Calculations on the Sb_{i} (q = 0) defect in Ga6PAs2Sb3 (Cm) (vs. pure elements, 36 atoms/cell) with HSE (remark: doubtful: it includes the strain energy of another functional's geometry) yield a formation enthalpy of 3.90 eV.
With MACE-MPA-0 (machine-learned potential), we obtain for the V_{P} (q = 0) defect in NbRhP (Pnma) (vs. pure elements, 24 atoms/cell) a formation enthalpy of 2.93 eV.
Calculations on a neutral Pt-on-Ni antisite (site 5 of 5) in Fe3PtNi8 (P2/m) (24-atom cell, from the pure elements) with MACE-MPA-0 (machine-learned potential) yield a formation enthalpy of 0.01 eV.
With HSE, we obtain for the N_{i} (q = 0) defect in Zr3Co2In3 (P31m) (vs. pure elements, 24 atoms/cell) (remark: doubtful: it includes the strain energy of another functional's geometry) a formation enthalpy of -2.13 eV.
With BEEF-vdW, we obtain for the Cu_{Rh} (q = 0) defect in RhCu (I41/amd) (Cu-rich case, periodic cell with 32 atoms) (remark: doubtful: it includes the strain energy of another functional's geometry) a formation enthalpy of 0.00 eV.
Calculations on the Pt_{Si} (q = 0) defect (5-fold site) in Sr2Pt4Si3 (C2) (vs. pure elements, 36 atoms/cell) with PET-MAD-S 1.6 (machine-learned potential) yield a formation enthalpy of 1.08 eV.
With mBEEF, we obtain for a neutral N vacancy (next to 3 Al and 1 Ga) in GaAl6N3P4 (R3m) (42-atom cell, from the pure elements) (remark: doubtful: it includes the strain energy of another functional's geometry) a formation enthalpy of 3.31 eV.
With PET-OMAD-S (machine-learned potential), we obtain for a neutral Ag vacancy (next to 6 Ag and 6 Al) in Ag3Al5 (P2/m) (32-atom cell, Ag-rich) a formation enthalpy of 0.78 eV.
Calculations on the V_{N} (q = 0) defect in HfZrSnN (P-6m2) (vs. pure elements, 32 atoms/cell) with r²SCAN+SOC (remark: doubtful: it includes the strain energy of another functional's geometry) yield a formation enthalpy of 3.58 eV.
Calculations on a neutral O vacancy (site 8 of 10) in Ta3NbO10 (P1) (28-atom cell, from the pure elements) with SevenNet-l3i5+D3(BJ) (machine-learned potential) yield a formation enthalpy of 6.08 eV.
With GGA-PBEsol, we obtain for the V_{O} (q = 0) defect (site 4 of 4) in TiSi3O8 (Pmmm) (vs. pure elements, 36 atoms/cell) (remark: doubtful: the cell isn't fully relaxed) a formation enthalpy of 5.13 eV.
With r²SCAN-L, we obtain for the Cu_{Ag} (q = 0) defect in Ag2CuVTe4 (P-42m) (vs. pure elements, 32 atoms/cell) (remark: doubtful: it includes the strain energy of another functional's geometry) a formation enthalpy of -0.23 eV.